| formula | symmetry | system | theory | remark | result |
|---|---|---|---|---|---|
| aminated m-HfO₂(001) carrying 3.8 μ2-NH₂ and 3.8 μ2-OH per nm² | - | band of the Hf-N stretch of NH bonded to two Hf and Mo (mixed with the antisymmetric Hf-O stretch of OH bonded to two Hf; bend of OH bonded to two Hf and Mo; one mode per cell) at the reacting site after the step N-H* + MoO2Cl2 → N-MoO2Cl* + HCl, simulation cell of 1.1 nm² | PBEsol | such values missed their lab check in r2SCAN+rVV10; the product may have lower forms; less sure, as it couples to atoms that were held | harmonic vibrational frequency 600 cm^-1 |
| surface step Ta(CH₃)₃Cl₂* + H* → Ta(CH₃)₂Cl₂* + CH₄* on the Si-terminated TaSi₂(101̄2) surface carrying 13.8 preadsorbed H per nm² | - | A = 1.53 nm² | optB88-vdW//rev-vdW-DF2 | the same calculation in rev-vdW-DF2 missed its lab check on clean surfaces' barriers; the surface itself rearranges; the layer rearranges into a higher form than its reference, and a lower one may exist; it binds differently on the clean surface | change in apparent activation energy relative to the clean surface, both measured from the gas phase 1.27 eV |
| TiB2 | P6/mmm | Re migration by the vacancy mechanism, on Ti's site, paired with a vacancy of Ti | RPBE on r2SCAN geometries | not checked against measurements; activation energies built on it missed their lab check | E_m in the (001) plane 6.74 eV; upper bound on the migration barrier for three-dimensional diffusion 8.64 eV; highest saddle-point energy for solute jumps, relative to the most stable solute–vacancy pair 6.74 eV |
| interstitial O in amorphous InGaZnO₄ (cooling rate of 270 × 10¹² K/s) | - | site hosting a peroxo group at defect charge 0, one O having Zn neighbors at 1.94 and 1.98 Å, its partner Zn at 1.93 Å and In at 2.15 Å | DD-PBE0 | a learned potential made the glass; not checked against measurements, and a related check on crystals missed; a single hole may be bound too weakly; one site in one model; includes a lasting rearrangement of the glass | E_c − ε(1-/2-) 1.43 eV; ε(1-/2-) − E_v 1.92 eV |
| 0.25 ML O(fcc)/Ir(111)-(2×2) | - | C atom (in C4CrO4; bonded to O and Cr, and to 2 Ir of the surface) of reacted Cr(CO)6 (split into C4CrO4 (on Ir), CO2 (with O from the slab, with no bond to the surface) and CO (on Ir)), at a coverage of 0.98/nm² | RPBE ΔSCF on r2SCAN+rVV10 geometries | not checked against measurements; other products may be lower | C 1s BE shift (adsorbate-free surface WF added, ref. C bound to O and Cr in Cr(CO)₆ gas) -2.16 eV |
| the reaction Rh(Me-amd)(CO)2* → Rh(Me-amd)(CO)* + CO* on Rh(111) precovered with 7.6 CO per nm² | - | 1.57 nm² cell, Me-amd: N,N'-dimethylacetamidinate | harmonic transition-state theory on RPBE//rev-vdW-DF2 | may be too fast, as any rise to the separated fragments isn't counted; the reactant is unbound in this method, so this means little | log10 of the rate constant of the forward reaction in s⁻¹ at 200 °C 13.0; log10 of the rate constant of the forward reaction in s⁻¹ at 300 °C 13.1; log10 of the rate constant of the forward reaction in s⁻¹ at 400 °C 13.1 |
| planar-constrained hexagonal h-AlN with 16.7% of the cations replaced by In and 16.7% by Y | - | zero pressure, one Al₃₂In₈Y₈N₄₈ SQS | HSE06 on r2SCAN+rVV10 geometries | not checked against measurements | valence band offset relative to the wurtzite phase (anion-aligned) 0.80 eV; conduction-band offset relative to the wurtzite phase, aligned at the anions 0.13 eV |
| c-BN | - | C in an interstitial position, charge state +1, 1 unpaired electron | r2SCAN + T-matrix | not checked against measurements; the defect's scattering is probably a little low; a charged defect's resonance can depend on the cell's size; leaves out scattering by the defect's spin or reorientation | lowest resonance frequency of phonon scattering from scattering phase shifts, sharp and broad resonances alike 11 THz |